Relaxed structures from a DFT study of SiH2I adsorbed on Si-terminated NbSi2(10-12) precovered with 3.9 N(CH3)2 per nm²

They can include metastable forms and reference structures, such as a clean host or a free molecule. Learned potentials proposed many of the starting structures, and made any amorphous part.

A slab (C12H38IN6Nb27Si61), relaxed in rev-vdW-DF2 with the first 45 atoms held:
145
Lattice="14.3393 0 0 -4.658 10.7008 0 0 0 25" pbc="T T F"
Si 10.837 1.617 6
Si 6.56 2.243 6.037
Si -0.275 5.184 6
Si 9.787 5.81 6.037
Si 2.952 8.751 6
Si -1.325 9.377 6.037
Si 13.782 0.504 6.487
Si 2.67 4.071 6.487
Si 5.897 7.638 6.487
Nb 8.364 0.541 6.881
Si 4.105 1.081 6.863
Nb 11.592 4.108 6.881
Si 7.332 4.648 6.863
Nb 0.479 7.674 6.881
Si 10.559 8.215 6.863
Nb 0.284 2.986 7.313
Nb 3.511 6.553 7.313
Nb 6.738 10.12 7.313
Nb 1.702 0.082 7.744
Nb 4.929 3.648 7.744
Nb 8.156 7.215 7.744
Si 9.119 3.031 7.763
Si -1.993 6.598 7.763
Si 1.234 10.165 7.763
Si 12.238 1.901 8.138
Si 1.126 5.468 8.138
Si 4.353 9.035 8.138
Si 6.803 2.023 8.588
Si 2.526 2.649 8.626
Si 10.03 5.59 8.588
Si 5.753 6.216 8.626
Si -1.082 9.157 8.588
Si 8.981 9.783 8.626
Si 9.748 0.911 9.076
Si -1.364 4.478 9.076
Si 1.863 8.045 9.076
Nb 4.331 0.947 9.47
Si 0.071 1.487 9.451
Nb 7.558 4.514 9.47
Si 3.298 5.054 9.451
Nb 10.785 8.081 9.47
Si 6.525 8.621 9.451
Nb 10.589 3.393 9.901
Nb -0.523 6.96 9.901
Nb 2.704 10.526 9.901
Nb 12.014 0.518 10.341
Si 5.085 3.433 10.341
Nb 0.89 4.069 10.296
Si 8.32 6.996 10.324
Nb 4.124 7.632 10.305
Si -2.802 10.577 10.343
Si 8.203 2.32 10.703
Si 11.44 5.831 10.728
Si 0.33 9.416 10.725
Si 2.717 2.416 11.194
Si 12.844 3.085 11.165
Si 1.721 6.636 11.176
Si 9.188 9.58 11.245
Si 4.979 10.201 11.174
Si 5.927 5.985 11.275
Si -2.127 8.449 11.586
Si 5.739 1.354 11.713
Si 8.916 4.899 11.815
Nb 0.331 1.387 11.985
Si 10.414 1.851 12.049
Nb 3.504 4.97 12.02
Nb 6.771 8.528 12.038
Si -0.687 5.454 12.198
Si 2.578 9.001 12.154
Nb 9.831 7.344 12.379
Nb 6.599 3.759 12.464
Nb 3.333 0.201 12.576
Nb 8.016 0.823 12.857
Si 1.123 3.807 12.886
Nb 11.199 4.403 12.92
Si 4.363 7.513 12.914
Nb 0.086 8.003 12.91
Si 4.101 2.716 13.135
Si 7.372 6.299 13.209
Si -3.749 9.794 13.324
Si 7.961 10.562 13.292
Si 12.504 2.192 13.406
Si 9.008 3.104 13.529
Si 1.046 10.346 13.462
Si -2.281 6.813 13.681
Si 1.76 6.108 13.795
Si 5.315 10 13.805
H 3.552 0.169 14.458
N 6.738 5.128 14.521
Si -1.615 9.11 14.492
H 4.639 5.555 14.566
H 0.151 8.497 14.709
N 9.283 10.151 14.739
N 6.69 0.255 14.842
H 0.374 1.43 14.963
H 5.878 2.207 15.005
H -0.463 4.762 14.985
N 11.896 5.525 14.987
H 8.528 8.197 15.042
H 2.676 3.714 15.231
H 8.737 4.785 15.159
C 5.448 5.238 15.231
H 2.791 9.002 15.199
N 1.967 5.693 15.495
H 10.019 6.328 15.519
N 5.634 9.861 15.542
C -0.012 0.61 15.585
H 5.191 4.249 15.644
C 7.733 4.894 15.583
H 6.013 7.813 15.596
C 8.972 9.015 15.63
C 6.225 1.393 15.655
C -1.283 4.953 15.685
H 10.16 1.25 15.761
C 2.461 9.885 15.763
C 2.327 4.391 16.025
C 10.863 5.81 15.991
H -1.577 3.994 16.15
H 7.489 3.975 16.141
H 5.518 5.948 16.074
H 9.891 8.661 16.122
H 13.454 0.968 16.156
H 1.153 7.511 16.173
H 0.78 0.301 16.284
H 5.403 1.086 16.328
H 7.068 1.763 16.262
H 7.741 5.742 16.297
C 5.704 8.619 16.274
C 10.329 0.349 16.373
H 10.506 4.869 16.443
H 8.255 9.338 16.397
H 1.623 9.604 16.424
H 3.29 10.249 16.382
H 1.459 3.914 16.525
H -0.935 5.641 16.476
C 1.684 6.636 16.564
H 4.726 8.338 16.721
H 3.131 4.481 16.781
H 11.271 6.455 16.791
H 11.314 0.451 16.873
H 2.615 6.974 17.063
H 6.433 8.675 17.104
I -1.535 9.316 17.07
H 9.565 0.329 17.177
H 1.048 6.17 17.339

A slab (C12H38IN6Nb27Si61), relaxed in rev-vdW-DF2 with the first 45 atoms held:
145
Lattice="14.3393 0 0 -4.658 10.7008 0 0 0 25" pbc="T T F"
Si 10.837 1.617 6
Si 6.56 2.243 6.037
Si -0.275 5.184 6
Si 9.787 5.81 6.037
Si 2.952 8.751 6
Si -1.325 9.377 6.037
Si 13.782 0.504 6.487
Si 2.67 4.071 6.487
Si 5.897 7.638 6.487
Nb 8.364 0.541 6.881
Si 4.105 1.081 6.863
Nb 11.592 4.108 6.881
Si 7.332 4.648 6.863
Nb 0.479 7.674 6.881
Si 10.559 8.215 6.863
Nb 0.284 2.986 7.313
Nb 3.511 6.553 7.313
Nb 6.738 10.12 7.313
Nb 1.702 0.082 7.744
Nb 4.929 3.648 7.744
Nb 8.156 7.215 7.744
Si 9.119 3.031 7.763
Si -1.993 6.598 7.763
Si 1.234 10.165 7.763
Si 12.238 1.901 8.138
Si 1.126 5.468 8.138
Si 4.353 9.035 8.138
Si 6.803 2.023 8.588
Si 2.526 2.649 8.626
Si 10.03 5.59 8.588
Si 5.753 6.216 8.626
Si -1.082 9.157 8.588
Si 8.981 9.783 8.626
Si 9.748 0.911 9.076
Si -1.364 4.478 9.076
Si 1.863 8.045 9.076
Nb 4.331 0.947 9.47
Si 0.071 1.487 9.451
Nb 7.558 4.514 9.47
Si 3.298 5.054 9.451
Nb 10.785 8.081 9.47
Si 6.525 8.621 9.451
Nb 10.589 3.393 9.901
Nb -0.523 6.96 9.901
Nb 2.704 10.526 9.901
Nb 12.009 0.499 10.329
Si 5.084 3.432 10.33
Nb 0.888 4.064 10.29
Si 8.309 7.003 10.309
Nb 4.125 7.633 10.31
Si -2.804 10.575 10.34
Si 8.202 2.318 10.711
Si 11.454 5.854 10.707
Si 0.331 9.42 10.717
Si 2.715 2.404 11.183
Si 12.847 3.092 11.197
Si 1.722 6.63 11.167
Si 9.195 9.591 11.233
Si 4.981 10.213 11.195
Si 5.921 5.985 11.269
Si -2.133 8.435 11.603
Si 5.753 1.352 11.707
Si 8.914 4.912 11.743
Nb 0.322 1.398 12.01
Nb 3.504 4.968 12.029
Nb 6.769 8.532 12.016
Si 10.484 1.816 12.101
Si -0.644 5.432 12.206
Si 2.575 8.992 12.152
Nb 6.601 3.768 12.428
Nb 9.799 7.34 12.365
Nb 3.325 0.197 12.58
Nb 8.005 0.793 12.876
Si 1.194 3.788 12.871
Nb 11.182 4.422 12.864
Si 4.35 7.437 12.914
Nb 0.101 8.01 12.895
Si 4.101 2.714 13.124
Si 7.388 6.312 13.171
Si -3.768 9.813 13.325
Si 7.942 10.544 13.317
Si 12.54 2.183 13.442
Si 8.959 3.107 13.408
Si -2.313 6.847 13.544
Si 1.028 10.355 13.454
Si 1.744 6.125 13.794
Si 5.04 9.656 13.837
H 3.536 0.128 14.465
N 6.958 5.164 14.544
Si -1.626 9.071 14.48
H 4.852 5.432 14.679
H 0.079 8.512 14.7
N 12.159 3.377 14.805
H -0.349 4.469 14.818
N 9.282 10.054 14.765
N 6.642 0.271 14.85
H 5.879 2.242 14.927
H 8.614 8.053 14.9
H 0.275 1.346 15.088
H 9.034 5.153 15.063
H 2.96 3.904 15.254
C 5.701 5.143 15.308
H 2.642 9.003 15.294
H 10.393 2.343 15.406
C -1.117 4.114 15.512
C 8.048 5.052 15.539
N 1.915 5.727 15.501
C 6.193 1.447 15.614
C 8.986 8.848 15.566
N 5.408 9.365 15.552
H 11.146 0.441 15.748
C -0.054 0.474 15.674
H 5.519 4.125 15.689
H 4.514 7.474 15.719
C 11.183 2.97 15.835
C 2.354 9.924 15.817
C 2.508 4.518 16.046
H -1.561 4.986 16.024
H 8.002 4.077 16.054
H 0.832 7.419 16.134
H 9.893 8.496 16.081
H 7.035 1.823 16.221
H 5.768 5.814 16.178
H 0.77 0.175 16.34
H 13.411 0.744 16.289
H 5.352 1.186 16.283
H -0.639 3.469 16.274
H 10.721 3.871 16.273
H 7.943 5.853 16.297
C 5.004 8.23 16.346
H 8.205 9.071 16.309
H 3.195 10.279 16.428
C 5.893 10.456 16.364
H 1.499 9.704 16.481
H 1.745 3.902 16.563
C 1.341 6.546 16.556
H 11.69 2.419 16.651
H 3.289 4.763 16.792
H 9.743 0.346 16.85
H 5.875 7.772 16.857
H 0.6 5.971 17.146
H 4.285 8.518 17.142
I -1.608 9.22 17.059
H 6.541 10.073 17.176
H 2.123 6.894 17.26

A slab (C12H38IN6Nb27Si61), relaxed in rev-vdW-DF2 with the first 45 atoms held:
145
Lattice="14.3393 0 0 -4.658 10.7008 0 0 0 25" pbc="T T F"
Si 10.837 1.617 6
Si 6.56 2.243 6.037
Si -0.275 5.184 6
Si 9.787 5.81 6.037
Si 2.952 8.751 6
Si -1.325 9.377 6.037
Si 13.782 0.504 6.487
Si 2.67 4.071 6.487
Si 5.897 7.638 6.487
Nb 8.364 0.541 6.881
Si 4.105 1.081 6.863
Nb 11.592 4.108 6.881
Si 7.332 4.648 6.863
Nb 0.479 7.674 6.881
Si 10.559 8.215 6.863
Nb 0.284 2.986 7.313
Nb 3.511 6.553 7.313
Nb 6.738 10.12 7.313
Nb 1.702 0.082 7.744
Nb 4.929 3.648 7.744
Nb 8.156 7.215 7.744
Si 9.119 3.031 7.763
Si -1.993 6.598 7.763
Si 1.234 10.165 7.763
Si 12.238 1.901 8.138
Si 1.126 5.468 8.138
Si 4.353 9.035 8.138
Si 6.803 2.023 8.588
Si 2.526 2.649 8.626
Si 10.03 5.59 8.588
Si 5.753 6.216 8.626
Si -1.082 9.157 8.588
Si 8.981 9.783 8.626
Si 9.748 0.911 9.076
Si -1.364 4.478 9.076
Si 1.863 8.045 9.076
Nb 4.331 0.947 9.47
Si 0.071 1.487 9.451
Nb 7.558 4.514 9.47
Si 3.298 5.054 9.451
Nb 10.785 8.081 9.47
Si 6.525 8.621 9.451
Nb 10.589 3.393 9.901
Nb -0.523 6.96 9.901
Nb 2.704 10.526 9.901
Nb 12.005 0.501 10.335
Si 5.073 3.43 10.301
Nb 0.887 4.064 10.288
Si 8.303 7.008 10.311
Nb 4.127 7.631 10.311
Si -2.8 10.579 10.338
Si 8.208 2.302 10.714
Si 11.456 5.846 10.707
Si 0.333 9.418 10.718
Si 2.713 2.406 11.196
Si 12.844 3.099 11.182
Si 1.732 6.627 11.162
Si 9.194 9.603 11.23
Si 4.981 10.213 11.209
Si 5.939 6.028 11.354
Si -2.126 8.437 11.593
Si 5.749 1.333 11.712
Si 8.924 4.893 11.729
Nb 0.326 1.407 11.999
Nb 3.526 4.961 12.038
Nb 6.793 8.543 12.027
Si 10.423 1.87 12.13
Si -0.641 5.428 12.198
Si 2.601 8.991 12.162
Nb 6.56 3.749 12.33
Nb 9.815 7.348 12.339
Nb 3.321 0.182 12.578
Nb 8.009 0.81 12.903
Si 1.199 3.796 12.874
Nb 11.169 4.421 12.881
Si 4.376 7.454 12.932
Nb 0.098 8 12.89
Si 4.138 2.695 13.112
Si 7.548 6.252 13.273
Si -3.784 9.806 13.317
Si 7.926 10.596 13.303
Si 12.569 2.225 13.407
Si 1.032 10.334 13.445
Si 8.889 3.208 13.52
Si -2.308 6.843 13.526
Si 1.808 6.179 13.79
Si 5.13 9.768 13.859
H 3.523 0.108 14.469
Si -1.637 9.065 14.471
H 0.07 8.501 14.696
N 9.261 10.162 14.74
N 12.189 3.371 14.796
H -0.402 4.589 14.838
N 6.621 0.193 14.876
H 5.541 4.885 14.864
H 0.365 1.431 14.981
H 5.812 2.147 15.011
N 7.471 5.736 14.966
H 8.371 8.273 14.996
H 3.348 4.206 15.223
H 10.544 2.141 15.303
H 2.657 8.914 15.266
H 9.461 6.307 15.415
H 5.53 7.334 15.359
C -1.129 4.141 15.524
N 1.972 5.782 15.491
C -0.006 0.598 15.598
C 6.381 4.986 15.568
C 8.871 9.035 15.607
N 5.377 9.407 15.572
C 6.144 1.336 15.672
C 11.263 2.807 15.792
C 2.278 9.789 15.809
H 6.717 3.978 15.872
C 8.58 5.861 15.897
C 2.795 4.713 16.026
H -1.625 4.947 16.093
H 0.56 7.212 16.125
H 9.754 8.605 16.102
H 9.615 0.673 16.187
H 13.478 0.934 16.207
H -0.585 3.494 16.24
C 5.478 8.088 16.151
H 0.806 0.279 16.27
H 5.303 1.038 16.325
H 6.971 1.711 16.299
H 10.71 3.62 16.291
H 8.88 4.861 16.267
H 8.165 9.39 16.375
H 1.369 9.503 16.365
H 2.172 3.955 16.542
H 6.007 5.492 16.479
C 1.25 6.472 16.546
H 3.031 10.126 16.53
H 11.819 2.24 16.562
C 5.402 10.449 16.578
H 3.521 5.106 16.763
H 8.295 6.47 16.78
H 4.594 7.868 16.788
H 6.379 7.981 16.787
H 6.434 10.674 16.919
I -1.694 9.165 17.047
H 0.662 5.756 17.152
H 1.947 6.99 17.235
H 4.831 10.144 17.476

A slab (C12H38IN6Nb27Si61), relaxed in rev-vdW-DF2 with the first 45 atoms held:
145
Lattice="14.3393 0 0 -4.658 10.7008 0 0 0 25" pbc="T T F"
Si 10.837 1.617 6
Si 6.56 2.243 6.037
Si -0.275 5.184 6
Si 9.787 5.81 6.037
Si 2.952 8.751 6
Si -1.325 9.377 6.037
Si 13.782 0.504 6.487
Si 2.67 4.071 6.487
Si 5.897 7.638 6.487
Nb 8.364 0.541 6.881
Si 4.105 1.081 6.863
Nb 11.592 4.108 6.881
Si 7.332 4.648 6.863
Nb 0.479 7.674 6.881
Si 10.559 8.215 6.863
Nb 0.284 2.986 7.313
Nb 3.511 6.553 7.313
Nb 6.738 10.12 7.313
Nb 1.702 0.082 7.744
Nb 4.929 3.648 7.744
Nb 8.156 7.215 7.744
Si 9.119 3.031 7.763
Si -1.993 6.598 7.763
Si 1.234 10.165 7.763
Si 12.238 1.901 8.138
Si 1.126 5.468 8.138
Si 4.353 9.035 8.138
Si 6.803 2.023 8.588
Si 2.526 2.649 8.626
Si 10.03 5.59 8.588
Si 5.753 6.216 8.626
Si -1.082 9.157 8.588
Si 8.981 9.783 8.626
Si 9.748 0.911 9.076
Si -1.364 4.478 9.076
Si 1.863 8.045 9.076
Nb 4.331 0.947 9.47
Si 0.071 1.487 9.451
Nb 7.558 4.514 9.47
Si 3.298 5.054 9.451
Nb 10.785 8.081 9.47
Si 6.525 8.621 9.451
Nb 10.589 3.393 9.901
Nb -0.523 6.96 9.901
Nb 2.704 10.526 9.901
Nb 12.017 0.495 10.316
Si 5.084 3.438 10.316
Nb 0.892 4.059 10.306
Si 8.325 7.01 10.324
Nb 4.116 7.628 10.296
Si -2.802 10.597 10.345
Si 8.235 2.283 10.706
Si 11.451 5.85 10.734
Si 0.304 9.462 10.668
Si 12.836 3.079 11.173
Si 5.923 6.003 11.177
Si 1.765 6.65 11.181
Si 4.962 10.215 11.21
Si 2.708 2.439 11.315
Si 9.198 9.564 11.371
Si 9.003 4.86 11.597
Si 5.719 1.342 11.719
Si -2.21 8.542 11.684
Nb 0.284 1.41 12.007
Nb 6.78 8.503 12.033
Nb 3.524 4.975 12.078
Si 2.54 8.944 12.06
Si 10.479 1.871 12.229
Si -0.695 5.432 12.152
Nb 3.395 0.209 12.441
Nb 6.61 3.78 12.356
Nb 9.835 7.277 12.49
Nb 0.068 7.999 12.741
Si 12.277 0.218 12.912
Nb 7.954 0.819 12.872
Si 1.066 3.879 12.919
Nb 11.189 4.485 12.99
Si 7.442 6.21 13.102
Si 4.285 2.756 13.168
Si 4.557 9.069 13.322
Si -3.624 9.978 13.399
Si 1.072 10.251 13.402
Si 8.867 3.231 13.536
Si -2.093 6.927 13.538
Si 4.851 6.681 13.631
Si 12.922 2.519 13.761
Si 1.689 6.241 13.823
H 9.767 7.324 14.425
Si 9.301 5.676 14.493
N 3.931 1.667 14.579
H 1.842 1.891 14.652
N 4.11 10.173 14.724
H 10.543 0.588 14.841
H 6.005 1.602 15.115
H 2.461 8.892 15.132
N -3.875 9.853 15.148
H 8.391 10.233 15.211
C 2.69 1.804 15.336
H 5.141 4.354 15.264
N 5.439 6.432 15.295
C 9.77 0.192 15.506
N 13.071 2.341 15.515
H 6.23 8.38 15.456
H -1.847 9.366 15.507
C 5.011 1.515 15.576
H 0.645 3.177 15.64
N 1.749 6.199 15.573
H 3.098 4.62 15.746
H 0.389 7.8 15.744
C 3.171 9.534 15.667
H 10.992 2.381 15.845
I -2.199 5.398 15.761
C 9.174 9.725 15.791
H 6.736 4.859 15.868
C 5.657 5.116 15.863
H 8.879 8.661 15.909
H 2.541 0.913 15.96
H 9.286 1.028 16.039
H 2.73 2.679 16.006
H 9.046 5.742 15.97
C 6.138 7.459 16.048
C -2.833 9.292 15.993
H 4.932 0.531 16.072
H -3.021 8.224 16.219
H 2.613 10.304 16.225
H 4.914 2.301 16.349
C -0.064 2.621 16.263
H 7.161 7.129 16.307
H 5.589 10.239 16.259
C 11.923 2.144 16.378
C 2.519 5.291 16.388
C 0.968 7.115 16.385
H 3.726 8.908 16.39
H 0.426 1.706 16.646
H 11.866 1.109 16.763
H 9.213 10.178 16.8
H 5.29 5.061 16.905
H 1.86 4.686 17.043
H 3.22 5.845 17.04
H 0.255 6.56 17.025
H 5.612 7.691 16.996
H -2.801 9.83 16.962
H -0.305 3.267 17.13
H 1.624 7.709 17.051
H 11.979 2.818 17.252

A slab (C12H36N6Nb27Si60), relaxed in rev-vdW-DF2 with the first 45 atoms held:
141
Lattice="14.3393 0 0 -4.658 10.7008 0 0 0 25" pbc="T T F"
Si 10.837 1.617 6
Si 6.56 2.243 6.037
Si -0.275 5.184 6
Si 9.787 5.81 6.037
Si 2.952 8.751 6
Si -1.325 9.377 6.037
Si 13.782 0.504 6.487
Si 2.67 4.071 6.487
Si 5.897 7.638 6.487
Nb 8.364 0.541 6.881
Si 4.105 1.081 6.863
Nb 11.592 4.108 6.881
Si 7.332 4.648 6.863
Nb 0.479 7.674 6.881
Si 10.559 8.215 6.863
Nb 0.284 2.986 7.313
Nb 3.511 6.553 7.313
Nb 6.738 10.12 7.313
Nb 1.702 0.082 7.744
Nb 4.929 3.648 7.744
Nb 8.156 7.215 7.744
Si 9.119 3.031 7.763
Si -1.993 6.598 7.763
Si 1.234 10.165 7.763
Si 12.238 1.901 8.138
Si 1.126 5.468 8.138
Si 4.353 9.035 8.138
Si 6.803 2.023 8.588
Si 2.526 2.649 8.626
Si 10.03 5.59 8.588
Si 5.753 6.216 8.626
Si -1.082 9.157 8.588
Si 8.981 9.783 8.626
Si 9.748 0.911 9.076
Si -1.364 4.478 9.076
Si 1.863 8.045 9.076
Nb 4.331 0.947 9.47
Si 0.071 1.487 9.451
Nb 7.558 4.514 9.47
Si 3.298 5.054 9.451
Nb 10.785 8.081 9.47
Si 6.525 8.621 9.451
Nb 10.589 3.393 9.901
Nb -0.523 6.96 9.901
Nb 2.704 10.526 9.901
Si 5.087 3.43 10.336
Nb 0.893 4.07 10.295
Si 8.331 6.995 10.327
Nb 4.123 7.636 10.308
Si -2.802 10.567 10.331
Nb 12.016 0.531 10.369
Si 8.183 2.318 10.706
Si 11.45 5.842 10.734
Si 0.329 9.427 10.715
Si 2.737 2.446 11.206
Si 12.856 3.117 11.178
Si 1.716 6.642 11.191
Si 9.201 9.57 11.239
Si 4.976 10.2 11.182
Si 5.926 5.989 11.285
Si -2.134 8.448 11.636
Si 5.714 1.351 11.736
Si 8.907 4.892 11.805
Nb 0.335 1.384 11.975
Si 10.363 1.837 12.04
Nb 3.513 4.966 12.02
Nb 6.778 8.527 12.052
Si -0.69 5.455 12.162
Si 2.518 9.032 12.179
Nb 3.336 0.228 12.417
Nb 9.84 7.338 12.394
Nb 6.584 3.761 12.463
Nb 0.068 7.968 12.846
Nb 7.989 0.817 12.867
Si 1.163 3.805 12.881
Nb 11.18 4.423 12.927
Si 4.318 7.524 12.913
Si 4.08 2.654 13.205
Si 7.39 6.296 13.211
Si 12.43 2.054 13.321
Si -3.639 9.795 13.265
Si 8.108 10.44 13.331
Si 8.992 3.103 13.531
Si 0.925 10.341 13.545
Si -2.223 6.845 13.716
Si 1.8 6.164 13.793
Si 5.217 9.917 13.791
N 6.746 5.136 14.524
H 4.65 5.565 14.552
N 6.708 0.272 14.845
N 9.432 10.101 14.771
H 0.376 1.432 14.939
H -0.46 4.6 14.882
N 11.915 5.406 14.935
H 5.973 2.251 15.033
H 8.773 8.12 15.108
H 8.739 4.789 15.176
C 5.455 5.263 15.228
H 2.74 8.991 15.198
H 2.736 3.807 15.309
N 1.937 5.753 15.503
H 10.084 6.258 15.542
N 5.614 9.855 15.513
C 0.152 0.57 15.585
C -1.274 4.775 15.594
C 7.734 4.908 15.594
H 6.184 7.848 15.598
H 10.023 1.234 15.692
C 6.284 1.414 15.671
H 5.195 4.282 15.66
C 9.216 8.955 15.671
C 2.436 9.883 15.763
H -1.583 3.8 16.017
C 10.925 5.704 15.974
C 2.358 4.492 16.081
H 5.521 5.991 16.055
H 0.969 7.531 16.06
H 10.179 8.629 16.099
H 1.065 0.323 16.153
H 7.483 3.994 16.159
C 10.301 0.365 16.31
H 13.684 0.841 16.286
H 5.441 1.135 16.333
H 7.136 1.74 16.293
H 7.742 5.762 16.3
C 5.822 8.642 16.266
H 10.55 4.768 16.427
H -0.905 5.415 16.416
H 1.581 9.623 16.414
H 3.269 10.209 16.398
C 1.529 6.705 16.52
H 8.535 9.242 16.487
H 1.51 3.994 16.596
H 11.317 0.546 16.719
H 3.156 4.643 16.835
H 11.381 6.321 16.775
H 4.889 8.286 16.755
H 2.402 7.123 17.063
H 6.57 8.788 17.067
H 9.609 0.317 17.175
H 0.877 6.223 17.272
